DFT results

HgPb2I4 (C2/m) by MACE-MPA-0 (machine-learned potential) -> volume 57 Å³ per atom